Simulation summary

GGA-PBEsol run on ordered Ga0.2In0.8As0.4Sb0.6 (I-4m2, #119), uniaxial strain ε = +3% along [100] finished: calculated bandgap energy = 0.00 eV